Calculations on V₃MoSi₂ (Cmmm) (in the unit cell of Ti₃MoSi₂) with PET-OMAD-S (machine-learned potential) (remark: without LO-TO splitting) yield a highest Γ-point phonon frequency of 323 cm^-1.